Computed values

O_i in the interfacial region of HfO₂ on Si(001), 0.9 Å into the amorphous HfO2 from interface 2, the lower (001) face of Si against HfO2, bonded to 1 Hf + 1 Si at charge 0, bonded to 1 Hf + 1 Si at charge -2, Fermi level at the VBM of Si, against O2 molecules / HISS (remark: one site in one model; the defect moves or rebonds away from this site; not checked against measurements) / formation energy (charge 0) -3.96 eV
zirconium silicide ZrSi₂ [Cmcm], neutral Zr vacancy defect (Vac_Zr) / RPBE on r2SCAN geometries (remark: not checked against measurements) / formation energy (against bulk Zr) 3.28 eV
an O vacancy near the interface of SiO2 on Si0.5Ge0.5(001) strained to Si, 5.6 Å into the amorphous SiO2 from interface 1, at a site bonded to 2 Si, Fermi level at the VBM of Si0.5Ge0.5, against O2 molecules / HISS (remark: one site in one model; not checked against measurements) / formation energy (charge 0) 6.40 eV
atomic B adsorbed on Mo(110) precovered with 24.0 B per nm², 1.75 nm² cell / rev-vdW-DF2 (remark: this method missed its lab check on clean surfaces; the search may have missed a lower arrangement of the layer) / formation energy (against BH3(g) and H2(g)) -2.02 eV
interstitial O near the a-HfO₂/a-InGaZn₄O₇ interface, host a-InGaZn₄O₇, depth from interface 1: 0.5 Å, bonded neighbors: 2 O at q = +2, 2 Hf and 1 Zn at q = -2, Fermi level: VBM of a-InGaZn₄O₇, reservoir: O₂ molecules / r2SCAN (remark: one site in one model; the defect moves or rebonds away from this site; not checked against measurements) / formation energy (charge 0) 0.33 eV / formation energy (charge -1) 1.32 eV
Al* on Pt(111) / RPBE//rev-vdW-DF2 (remark: the same calculation in rev-vdW-DF2 missed its lab check) / formation energy (against Al(s)) -1.25 eV
Co(CO)(ads) on (Al,Co)-terminated CoAl(110) with AlCl(ads) already present at 5.5 nm⁻², 0.91 nm² surface supercell / RPBE//rev-vdW-DF2 (remark: the same calculation in rev-vdW-DF2 missed its lab check on clean surfaces) / formation energy (against Co(s), CH4(g), H2O(g) and H2(g)) 1.56 eV / change in adsorption energy from the clean surface (positive if weaker) -0.55 eV
Al(CH₃CH(CH₂)CH₃)2Cp on the Al-terminated NiAl(100) surface / optB88-vdW//rev-vdW-DF2 (remark: the same calculation in rev-vdW-DF2 missed its lab check; a bond is so stretched that an adsorbate may be little more than its pieces; an adsorbate's ring lies on the surface, and has nearly left its metal) / formation energy (against Al(CH3CH(CH2)CH3)2Cp(g)) -3.08 eV / formation energy (against Al(s), CH4(g) and H2(g)) 7.58 eV
V_Ge near the GeO₂/Ge(001) interface, 4-fold Ge-coordinated site in Ge, 3.5 Å away from interface 1, EF = EV(Ge), μ from elemental Ge / r2SCAN (remark: one site in one model; a nearby site is lower; a lower state of another sort isn't counted; not converged with the cell's size; not checked against measurements) / formation energy (charge 0) 3.06 eV / formation energy (charge -1) 2.81 eV
adsorbed CHOH on Ir(111) bearing 1.9 preadsorbed 1,1,1,5,5,5-hexafluoroacetylacetonate (hfac) groups per nm², 1.61 nm² cell, hfac: hexafluoroacetylacetonate / rev-vdW-DF2 (remark: this method missed its lab check on clean surfaces) / formation energy (against CH4(g), H2O(g) and H2(g)) 0.87 eV
interstitial O₂ molecule in a-GaZnO with Ga:Zn = 1:1, for EF at the CB minimum and a reservoir of O₂ gas, at the edge of a void where it settles at charge 0 as triplet O₂ with a 2.33 Å O–Zn bond, the remaining O having zero metal coordination / HSE06 (remark: a learned potential made the glass; not checked against measurements, and a related check on crystals missed; without dispersion; one site in one model) / formation energy (charge 0) 0.79 eV / formation energy (charge -1) -0.60 eV
Ru(CH3C(O)CHC(CH2)O)(acac)(CO)2 adsorbed on Al/Ru-terminated RuAl(110), acac: acetylacetonate / optB88-vdW//rev-vdW-DF2 (remark: the same calculation in rev-vdW-DF2 missed its lab check) / formation energy (against Ru(s), CH4(g), H2O(g) and H2(g)) 10.33 eV
Ru(chd) adsorbed on Ru/Si-terminated CsCl-type RuSi(110) precovered with 14.4 Si per nm², 0.97 nm² cell, chd: 1,3-cyclohexadiene / RPBE//rev-vdW-DF2 (remark: the same calculation in rev-vdW-DF2 missed its lab check on clean surfaces; the surface itself rearranges) / formation energy (against Ru(s), CH4(g) and H2(g)) 6.17 eV / change in adsorption energy from the clean surface (positive if weaker) -1.20 eV
AlCl₂ adsorbed on Rh(111) already carrying 9.9 AlCl adsorbates per square nanometre, 1.01 nm² surface supercell / RPBE//rev-vdW-DF2 (remark: the same calculation in rev-vdW-DF2 missed its lab check on clean surfaces; an adsorbed state may be short-lived) / formation energy (against Al(s), HCl(g) and H2(g)) -1.96 eV
interstitial H near the Al₂O₃/As-terminated GaAs(001) interface, 7.3 Å into the GaAs from interface 2, the lower As-terminated (001) face of GaAs against Al2O3, bonded to 1 As + 1 Ga at charge +1, bonded to 1 Ga at charge -1, Fermi level at the VBM of GaAs, against H2 molecules / r2SCAN (remark: one site in one model; its depth differs with its charge; not checked against measurements) / formation energy (charge -1) 2.17 eV
interstitial O in amorphous In-Ga-Zn oxide (In:Ga:Zn = 10:1:1), at a site where it rests at charge 0 as a peroxide ion, with O bonded to In at 2.17 Å, In at 2.21 Å, and O bonded to In at 2.16 Å, In at 2.24 Å, Fermi level at the conduction band minimum, against ½O2 / DD-PBE0 (remark: a learned potential made the glass; not checked against measurements, and a related check on crystals missed; a single hole may be bound too weakly; one site in one model) / formation energy (charge -1) 0.53 eV
SiH₂CH₃* on NbSi₂(101̄2) (Si-terminated) with 16.9 Nb per nm² pre-adsorbed, 1.53 nm² surface supercell / r2SCAN+rVV10//rev-vdW-DF2 (remark: the same calculation in rev-vdW-DF2 missed its lab check on clean surfaces; the surface itself rearranges; the layer rearranges into a lower form than its reference; an adsorbed state may be short-lived; the layer is metastable) / formation energy (against CH4(g), SiH4(g) and H2(g)) -2.20 eV / change in adsorption energy from the clean surface (positive if weaker) -1.32 eV
Me-amd adsorbed on Ru(10-15) precovered with 17.7 Si per nm², 1.35 nm² cell, Me-amd: N,N'-dimethylacetamidinate / rev-vdW-DF2 (remark: this method missed its lab check on clean surfaces; the surface itself rearranges; the layer rearranges into a lower form than its reference; the layer is metastable) / formation energy (against CH4(g), NH3(g) and H2(g)) 2.18 eV / change in adsorption energy from the clean surface (positive if weaker) 0.26 eV
AlCl4 adsorbed on Al/Cu-terminated η2-CuAl(001) (axes b < c < a) / rev-vdW-DF2 (remark: this method missed its lab check; some starts fell apart, so it may be short-lived) / formation energy (against Al(s), HCl(g) and H2(g)) -6.70 eV
Ni(tmeda) adsorbed on Al-terminated Ni2Al3(10-11), tmeda: tetramethylethylenediamine / RPBE//rev-vdW-DF2 (remark: the same calculation in rev-vdW-DF2 missed its lab check) / formation energy (against Ni(s), CH4(g), NH3(g) and H2(g)) 6.47 eV
CH₃CH₂CH₂CH on Al/Cu-terminated θ-CuAl₂(101) / r2SCAN+rVV10//rev-vdW-DF2 (remark: the same calculation in rev-vdW-DF2 missed its lab check) / formation energy (against CH4(g) and H2(g)) 3.11 eV
H* on Si-terminated NiSi₂(111) pre-covered with 2.6 Si nm⁻², 1.15 nm² surface supercell / RPBE//rev-vdW-DF2 (remark: the same calculation in rev-vdW-DF2 missed its lab check on clean surfaces) / formation energy (against H2(g)) -0.29 eV / change in adsorption energy from the clean surface (positive if weaker) -0.07 eV
H adsorbed on the Ni/Si-terminated (111) surface of NiSi with 6.9 preadsorbed Cl atoms per nm², 1.16 nm² surface supercell / rev-vdW-DF2 (remark: this method missed its lab check on clean surfaces; the layer rearranges into a higher form than its reference, and a lower one may exist) / formation energy (against H2(g)) 0.03 eV / change in adsorption energy from the clean surface (positive if weaker) 0.64 eV
CH₃CHCH on Al-terminated ZrAl₃(110) with the ZrAl₃-type (D0₂₃) structure / optB88-vdW//rev-vdW-DF2 (remark: the same calculation in rev-vdW-DF2 missed its lab check) / formation energy (against CH4(g) and H2(g)) 2.22 eV
one added water molecule (whole or as two hydroxyls) in amorphous Ga-Zn oxide (Ga:Zn = 1:2), mean over sites beside voids, Fermi level at the conduction band minimum, against water vapour / DD-PBE0 (remark: a learned potential made the glass; not checked against measurements, and a related check on crystals missed; without dispersion) / formation energy (charge 0, as two hydroxyls) -1.17 eV / formation energy (charge 0, as a whole molecule) -0.71 eV
F at an interstitial site in amorphous In-Zn oxide (In:Zn = 1:5 at. ratio), site where it relaxes to a fluoride ion in the -1 charge state, d(F–Zn) = 1.96, 2.04, 2.10 Å, EF = EC, μ_F = ½E(F₂) / r2SCAN (remark: a learned potential made the glass; not checked against measurements; one site in one model) / formation energy (charge -1) -2.67 eV
oxygen vacancy in 3:1:2 amorphous In-Al-Zn oxide (In:Al:Zn cation ratio), 3 sites averaged, 2 In and 1 Zn around the O site, EF at the conduction band minimum, chemical potential referenced to ½O₂ / HSE06 (remark: a learned potential made the glass; not checked against measurements; some of its traps are shallow in r2SCAN, and may ionise in a larger cell) / formation energy (charge 0) 3.03 eV
O interstitial near the m-HfO₂(001)/a-SiO₂ interface, 0.1 Å into the amorphous SiO2 from interface 2, bonded to 2 Si at charge 0, bonded to 2 Si at charge -2, Fermi level at the VBM of monoclinic HfO2, against O2 molecules / r2SCAN (remark: one site in one model; the defect moves or rebonds away from this site; not checked against measurements) / formation energy (charge 0) 1.51 eV
CH(O)CHCHCHCHCH ring adsorbed on W(110) / optB88-vdW//rev-vdW-DF2 (remark: the same calculation in rev-vdW-DF2 missed its lab check) / formation energy (against H2O(g), CH4(g) and H2(g)) 3.93 eV
SiH₃ adsorbed on the Co/Si-terminated (100) surface of CoSi at an acetylacetonate precoverage of 2.6 nm⁻², 1.56 nm² cell, acac: acetylacetonate / rev-vdW-DF2 (remark: this method missed its lab check on clean surfaces) / formation energy (against SiH4(g) and H2(g)) -0.35 eV
interstitial O near the interface of Al2SiO5 on GaN(0001), 3.1 Å into the amorphous Al2SiO5 from interface 2, the N face, (000-1), of GaN against Al2SiO5, bonded to 1 Al + 1 O at charge +1, bonded to 1 Al + 1 Si at charge -2, Fermi level at the VBM of GaN, against O2 molecules / HSE06 (remark: one site in one model; not checked against measurements) / formation energy (charge +1) 0.54 eV / formation energy (charge 0) 0.83 eV
N substituting for O near the a-Al₂O₃/a-In₃GaZn₂O₈ interface, 2.4 Å into the amorphous In3GaZn2O8 from interface 1, at a site bonded to 2 Ga + 1 Zn, Fermi level at the VBM of amorphous In3GaZn2O8, against N2 molecules and O2 molecules / HISS (remark: one site in one model; includes a wider rearrangement of the stack; not converged with the cell's size; its depth differs with its charge; not checked against measurements) / formation energy (charge +5) -6.78 eV